Computed values

r2SCAN+rVV10 run on Cd1 Cu2 S3 Se1 Si1 in Cm finished: volume = 19.6 Å³ per atom
r2SCAN+rVV10 run on As4 Ca3 Ge2 in P21/c finished: magnetic moment = 0.00 μ_B/atom
r²SCAN run on Hf2Zr3N4 in P-3m1, (10-13) surface finished: surface formation energy = 1.63 J/m^2
r2SCAN+rVV10 run on Ca4 S3 (01-18) in R-3m finished: surface formation energy = 0.59 J/m^2
r²SCAN run on Fe6 Ti1 V1 (312) in P4/mmm finished: surface formation energy = 2.63 J/m^2
r²SCAN run on K2Zn3SiAs4 in C222, (131) surface (remark: may be polar) finished: surface formation energy = 0.37 J/m^2
HSE run on O1 Sr1 Te1 Zn1 in P63mc finished: calculated direct band gap = 2.89 eV
r²SCAN run on Co7 Fe3 in C2/m finished: mass density = 8.59 g/cc, energy above the convex hull of competing phases = 16 meV atom⁻¹, E_coh = 4.81 eV per atom, DOS(EF) = 0.70 per eV per atom
HSE run on Y2Pt2O7 in Fd-3m finished: calculated direct band gap = 3.61 eV, calculated energy gap including spin-orbit interaction = 3.08 eV
r2SCAN+rVV10 run on Cu1 Na1 Te1 (111) in P4/nmm finished: surface formation energy = 0.38 J/m^2
r²SCAN run on Cd2ZnSe3 in Imm2 finished: electronic dielectric constant used for the polaron calculation = 6.55, ε_static (polaron model input) = 10.0
HSE run on Se1 Te2 Zn3 in Cc finished: calculated bandgap = 2.22 eV